Computed values

beta-brass (CuZn)
functional: GGA-PBEsol
electronic DOS in a window of about ±0.2 eV centered on the Fermi energy: 0.245 states/eV per atom
Tm: 843.4 K
experiment: melting point 1175 K

hafnium tantalum niobium carbide Hf3TaNb2C6 (P-3m1), under biaxial strain of +1.2% in the (11-20) plane
functional: PET-MAD-S 1.6 (machine-learned potential)
strain energy: 5.539 meV atom⁻¹
half-trace of the in-plane stress tensor (compression negative): 6.126 GPa

BiSbSeTe2, nanosheet, +2% in-plane biaxial strain
functional: rVV10
electron effective mass m*: 0.09 m_e

Pb2ZnSTe2 (P3m1)
functional: GGA-PBE
directional harmonic mean hole mass ⟨1/mh*⟩⁻¹: 0.521 m_e

Y-Sn compound YSn3 (Fm-3m)
functional: DFT-LDA
cell volume per atom: 26.3 Å^3/atom

indium gallium aluminum phosphide InGaAlP3 (Cm), ε = -4.5% along [010], all other strain components zero
functional: HSE06@PBE
calculated direct band gap: 1.985 eV

TaWS2Se2, nanosheet, +0.5% in-plane biaxial strain
functional: PW91
remark: doubtful
work function φ: 5.73 eV

scandium gallium tungsten oxide Sc3Ga3WO12 (R3)
functional: PET-MAD-S 1.6+D3(BJ) (machine-learned potential)
cell volume per atom: 10.8 Å^3/atom

Zr-Sn-Al compound Zr2Sn3Al3 (P-4m2)
functional: GGA-PBE
formation energy per atom: -0.19 eV per atom

SiO2 (I4/mmm), at 9 GPa
functional: PBE+D3
remark: doubtful
directional harmonic mean hole mass ⟨1/mh*⟩⁻¹: 1.731 m_e

CoZr3Ni2Si3 (P3m1)
functional: GGA-PBEsol
electronic DOS in a window of about ±0.2 eV centered on the Fermi energy: 0.564 states/eV per atom

zirconium platinum silicide ZrPtSi2 (Pmn21), under biaxial strain of -1.5% in the (001) plane
functional: GGA-PBEsol
electronic DOS in a window of about ±0.2 eV centered on the Fermi energy: 0.284 states/eV per atom
strain energy: 6.533 meV atom⁻¹
half-trace of the in-plane stress tensor (compression negative): -4.482 GPa